Simulation summary

Compound & Space group & System & Functional & Remark & Result \\
\hline
Cd₃Te₂S & P3m1 & holes & HSE06 with spin–orbit coupling & - & S at carrier concentration 1e+18 cm⁻³ and T = 600 K 481 μV K⁻¹; S at carrier concentration 1e+19 cm⁻³ and T = 600 K 286 μV K⁻¹; S at carrier concentration 1e+20 cm⁻³ and T = 600 K 110 μV K⁻¹; S at carrier concentration 1e+21 cm⁻³ and T = 600 K 61 μV K⁻¹ \\
MgCa₄Si₂N₆ & Fddd & electrons & r2SCAN with spin–orbit coupling & - & S at carrier concentration 1e+18 cm⁻³ and T = 900 K -694 μV K⁻¹; S at carrier concentration 1e+19 cm⁻³ and T = 900 K -497 μV K⁻¹; S at carrier concentration 1e+20 cm⁻³ and T = 900 K -303 μV K⁻¹; S at carrier concentration 1e+21 cm⁻³ and T = 900 K -130 μV K⁻¹ \\
CrMnGeO₆ & P4₂nm & at T = 300 K & r2SCAN+U & - & ω at 50% κph accumulation (100 nm grains) 148 cm⁻¹; ω at 90% κph accumulation (100 nm grains) 307 cm⁻¹ \\
Na2NiO2 & Cmc21 & - & r2SCAN & - & na 2.210; refractive index for polarisation parallel to the b-axis 1.878; n (E ∥ c) 1.884 \\
VBiSr₂O₆ & Cmc2₁ & - & r2SCAN & - & total (electronic + ionic) dielectric constant 11.6 \\
C₄H₁₀CuIN₂ & C2/m & electrons & HSE06 with spin–orbit coupling & - & S at carrier concentration 1e+18 cm⁻³ and T = 600 K -541 μV K⁻¹; S at carrier concentration 1e+19 cm⁻³ and T = 600 K -345 μV K⁻¹; S at carrier concentration 1e+20 cm⁻³ and T = 600 K -162 μV K⁻¹; S at carrier concentration 1e+21 cm⁻³ and T = 600 K -57 μV K⁻¹ \\
Al₂MgSi₂ & P3̄m1 & - & HSE06 with spin–orbit coupling & - & intrinsic a-axis thermopower at 300 K -35 μV K⁻¹; intrinsic a-axis thermopower at 600 K -56 μV K⁻¹; intrinsic a-axis thermopower at 900 K -69 μV K⁻¹; Sc (undoped, 300 K) 4 μV K⁻¹; Sc (undoped, 600 K) 9 μV K⁻¹; Sc (undoped, 900 K) 8 μV K⁻¹ \\
Al₈CoZn₃O₁₆ & P4̄m2 & - & r2SCAN+U & without LO-TO splitting & highest-frequency Γ mode without LO–TO splitting 783 cm⁻¹ \\
BaIrTeO6 & P312 & - & r2SCAN & - & largest phonon frequency in the Brillouin zone 692 cm⁻¹; phonon band center 356 cm⁻¹; Debye temperature from the mean lattice vibrational frequency 683 K; widest gap in the phonon density of states 87 cm⁻¹; vibrational zero-point energy 66.2 meV per atom; constant-volume specific heat (Cv, 298 K) 0.308 J g⁻¹ K⁻¹ \\
ordered Sc₂Se₀.₅S₂.₅ & C2/m & at T = 300 K & r2SCAN & - & ω at 50% κph accumulation (100 nm grains) 83 cm⁻¹; ω at 90% κph accumulation (100 nm grains) 203 cm⁻¹ \\
SiS2 & P21/c & - & r2SCAN+rVV10 and r2SCAN & - & strongest IR peak position 480 cm⁻¹; IIR of the strongest band 441 km/mol; combined IR intensity of all vibrational modes 1137 km/mol; highest polar longitudinal optical phonon frequency 623 cm⁻¹ \\
cesium zinc orthophosphate & Pna2₁ & - & r2SCAN & has imaginary modes & most negative phonon frequency -30 cm⁻¹; largest phonon frequency in the Brillouin zone 1165 cm⁻¹; maximum ωLO(Γ) 1165 cm⁻¹ \\
CuBa₂F₆ & Cmce & at T = 300 K & r2SCAN & - & κL along a 0.77 W m⁻¹ K⁻¹; κ_lat (b axis) 1.1 W m⁻¹ K⁻¹; lattice thermal conductivity along the c axis 1.0 W m⁻¹ K⁻¹ \\
La₂O & P4/mmm & - & r2SCAN & - & intrinsic resistivity at 300 K 58.0 uOhm cm \\
SmSF & P4/nmm & electrons & r2SCAN with spin–orbit coupling & - & S at carrier concentration 1e+18 cm⁻³ and T = 600 K -478 μV K⁻¹; S at carrier concentration 1e+19 cm⁻³ and T = 600 K -283 μV K⁻¹; S at carrier concentration 1e+20 cm⁻³ and T = 600 K -112 μV K⁻¹ \\
GaNiLa₂O₆ & P2₁/c & - & r2SCAN+U and HSE06 & - & strongest IR peak position 312 cm⁻¹; IIR of the strongest band 1175 km/mol; combined IR intensity of all vibrational modes 8912 km/mol; highest polar longitudinal optical phonon frequency 682 cm⁻¹ \\
ErSeI & Pmmn & holes & r2SCAN with spin–orbit coupling & - & max. power factor/τ (T = 300 K) 9.7 ×10¹⁰ W/(m K² s); max. power factor/τ (T = 600 K) 23 ×10¹⁰ W/(m K² s); max. power factor/τ (T = 900 K) 33 ×10¹⁰ W/(m K² s) \\
niobium trisulphide-I & P1̄ & at T = 600 K & r2SCAN+rVV10 & - & cubic anharmonicity of the forces at classical thermal amplitudes as a percentage of the harmonic term 21; percent 4-phonon contribution to τ⁻¹ of heat-carrying phonons 15; Wigner coherence term as a percentage of total κL 4 \\
thortveitite (scandium pyrosilicate) & C2/m & holes & HSE06 with spin–orbit coupling & - & max. power factor/τ (T = 300 K) 14 ×10¹⁰ W/(m K² s); max. power factor/τ (T = 600 K) 25 ×10¹⁰ W/(m K² s); max. power factor/τ (T = 900 K) 27 ×10¹⁰ W/(m K² s) \\
Sr3Mn2NbO9 & P-3m1 & - & r2SCAN+U and HSE06 & - & total (electronic + ionic) dielectric constant 33.4 \\
platinum disulphide & R3̄m & - & r2SCAN+rVV10 and r2SCAN & - & frequency of the strongest Raman-active phonon 300 cm⁻¹; area fraction of the most intense Raman line in per cent 52; absolute Raman scattering efficiency of the strongest line 29000 ×10⁻⁹ per cm per sr; Raman scattering efficiency dS/dΩ summed over all modes 57000 ×10⁻⁹ per cm per sr; mean ε∞ 12.85 \\
C12H18 & P-1 & - & r2SCAN and r2SCAN+rVV10 & - & total (electronic + ionic) dielectric constant 2.9 \\
NiCoP2O7 & C2 & - & r2SCAN+U and HSE06 & signs depend on the cell's orientation & e34 coefficient -0.24 C/m2; e36 coefficient -0.50 C/m2 \\
GaSr₆N₅ & P6₃/mcm & - & r2SCAN & - & temperature coefficient of the conduction band edge at 300 K (fixed lattice) -0.13 meV/K; zero-point renormalization of the conduction band minimum at fixed lattice parameters -59 meV; conduction band edge shift at 300 K (fixed lattice) -80 meV \\